Computed values

Formula	Symmetry	Method	Result
Rb2SrNp2O7	I4/mmm	r²SCAN+U	cell volume per atom 17.7 Å^3/atom
C2H2BF3IN	P2_1/c	r²SCAN+rVV10	E_hull 244 meV atom⁻¹; E_coh per atom 4.69 eV per atom; density 2.83 g/cm^3; formation enthalpy with spin-orbit coupling -1.161 eV per atom
MnPt3Se8	R-3m	r²SCAN+rVV10	modulus of rigidity (G) 20.3 GPa; E 52.1 GPa; negative ratio of transverse to axial strain 0.28; density 7.83 g/cm^3; bulk modulus of elasticity 30.5 GPa; universal elastic anisotropy index 5.1
CuGaW2O8	C2/c	r²SCAN + SOC	magnitude of the valence-band spin splitting 0.00 meV; valence-band spin-splitting strength αv 0.00 eV Å; conduction-band spin splitting 0.00 meV; CB spin-splitting coefficient α 0.00 eV Å
AgNbMoO6	P-31c	DFT-r2SCAN	elastic constant C11 216 GPa; elastic constant C12 148 GPa; elastic constant C13 37.5 GPa; elastic constant C33 70.2 GPa; elastic constant C44 15.5 GPa; elastic constant C15 2.2 GPa
La5Fe2Cu	I4/mcm	DFT-r2SCAN	electric field gradient (EFG) Vzz at iron nuclei 3.85 ×10²¹ V/m²; EFG asymmetry (Fe) 0.28; electric field gradient (EFG) Vzz at copper nuclei -2.41 ×10²¹ V/m²; EFG asymmetry (Cu) 0.00; abs(CQ) for Cu 12.8 MHz; highest nuclear quadrupole resonance frequency of copper 6.42 MHz
Y5Ga2Sb2	Cmce	r²SCAN+rVV10	4d-projected local density of states at the Fermi level per eV per yttrium atom 0.54; 4s-projected local density of states at the Fermi level per eV per gallium atom 0.005; 4p-projected local density of states at the Fermi level per eV per gallium atom 0.067; 5s-projected local density of states at the Fermi level per eV per antimony atom 0.004; 5p-projected local density of states at the Fermi level per eV per antimony atom 0.027
Zr3NbC4	Cmmm	DFT-r2SCAN	imaginary part of the interband dielectric function at 0.5 eV 10; imaginary part of the interband dielectric function at 0.75 eV 7.9; imaginary part of the interband dielectric function at 1 eV 6.5; imaginary part of the interband dielectric function at 1.25 eV 6.1; imaginary part of the interband dielectric function at 1.5 eV 6.7; imaginary part of the interband dielectric function at 2 eV 12
Mn3RhP2	Pmc21	DFT-r2SCAN	net magnetization 0.72 μ_B/atom
Sc3MgNi8	R3m	DFT-r2SCAN	average interband contribution to Im(ε) in the 800–2500 nm range 53
YNi2	P6/mmm	DFT-r2SCAN	imaginary part of the interband dielectric function at 3 eV 15; imaginary part of the interband dielectric function at 5 eV 4.1
CrMn2Ni	P4/mmm	DFT-r2SCAN	formation energy per atom -0.15 eV per atom
Hf3Zr3VBi2	P-62m	DFT-r2SCAN	elastic constant C11 161 GPa; elastic constant C12 92.1 GPa; elastic constant C13 76.0 GPa; elastic constant C33 131 GPa; elastic constant C44 74.4 GPa
Rb3NpF6	P2_1/c	DFT-r2SCAN	m(Np) 3.42 μB
GaBr3	P2_1/c	r²SCAN+rVV10	K0 10 GPa
Sb2Te2Se	Pnma	r²SCAN+rVV10	formation energy per atom -0.10 eV per atom
Bi2MgNiO6	P21/c	r²SCAN+U	6s-projected local density of states at the Fermi level per eV per bismuth atom 0.082; 6p-projected local density of states at the Fermi level per eV per bismuth atom 0.011; 3d-projected local density of states at the Fermi level per eV per nickel atom 0.033; 2p-projected local density of states at the Fermi level per eV per oxygen atom 0.089
ScPd6Tl	P4/mmm	DFT-r2SCAN	ρ × λ (worst axis) 17.1 ×10⁻¹⁶ Ω m²
CaCr2O7	P21	DFT-r2SCAN	average electron effective mass 19.00 mₑ
KAg2YBr6	R3	r²SCAN+rVV10	cell volume per atom 30.6 Å^3/atom
Ca2Cu4Si3P	P4mm	DFT-r2SCAN	imaginary part of the interband dielectric function at 3 eV 11; imaginary part of the interband dielectric function at 5 eV 7.4
MnGa2Br2Cl6	C2/m	r²SCAN+U+rVV10	abs(CQ) for Ga 20.3 MHz; highest nuclear quadrupole resonance frequency of gallium 10.4 MHz; electric field gradient (EFG) Vzz at bromine nuclei 46.9 ×10²¹ V/m²; EFG asymmetry (Br) 0.06; abs(CQ) for Br 350 MHz; highest nuclear quadrupole resonance frequency of bromine 175 MHz
CoNi9Zn2	P4/mmm	DFT-r2SCAN	imaginary part of the interband dielectric function at 0.5 eV 76; imaginary part of the interband dielectric function at 0.75 eV 95; imaginary part of the interband dielectric function at 1 eV 69; imaginary part of the interband dielectric function at 1.25 eV 40; imaginary part of the interband dielectric function at 1.5 eV 26; imaginary part of the interband dielectric function at 2 eV 21
Bi4In2S9	P-3c1	r²SCAN+rVV10	bandgap pressure coefficient αP 6.5 meV/GPa; theoretical dE_g/d ln V -0.48 eV; theoretical volume deformation potential of the minimum direct band gap -0.48 eV; bulk modulus of elasticity 72.9 GPa
CuPu3S6	Cmc2_1	DFT-r2SCAN	density of states at the Fermi energy 0.84 per eV per atom
Sc2Cu4Ga3	Cmce	DFT-r2SCAN	closest Cu–Ga contact distance 2.44 Å; closest Sc–Cu contact distance 2.84 Å
C21H14N2O2	P-1	r²SCAN+rVV10 shifted to the HSE06 gap	RI at 589 nm (vibration direction 44° from a) 2.84; RI at 589 nm (vibration direction 46° from a) 1.78; principal refractive index at 589 nm (49° from b) 2.37
K2NaYI6	R3	r²SCAN+rVV10	closest Y–I contact distance 3.02 Å; closest Na–I contact distance 3.12 Å; closest K–I contact distance 3.46 Å
RbPbMn2Cl8	P-3	r²SCAN+U+rVV10	net magnetization 0.75 μ_B/atom
HfNi5B2	Immm	DFT-r2SCAN	closest Ni–B contact distance 2.02 Å; closest Hf–B contact distance 2.62 Å
Zr4Zn2In	Cc	DFT-r2SCAN	electric field gradient (EFG) Vzz at indium nuclei 10.9 ×10²¹ V/m²; EFG asymmetry (In) 0.82; abs(CQ) for In 204 MHz; highest nuclear quadrupole resonance frequency of indium 32.1 MHz
Sr4CrTa3O12	Im-3m	r²SCAN+U	imaginary part of the interband dielectric function at 0.5 eV 2.7; imaginary part of the interband dielectric function at 0.75 eV 12; imaginary part of the interband dielectric function at 1 eV 5.2; imaginary part of the interband dielectric function at 1.25 eV 2.1; imaginary part of the interband dielectric function at 1.5 eV 0.94; imaginary part of the interband dielectric function at 2 eV 0.22